Calculated properties

Crystal  Symmetry  Functional  Remark  ΔE_mix vs. Cmmm Ba3Zr2SnO9 and Cmmm Sr3Zr2SnO9 [meV/atom]
Ba2SrZr2SnO9  No. 65  MACE-MPA-0 (machine-learned potential)  doubtful: the cell and its end members may not have kept one structure  0.744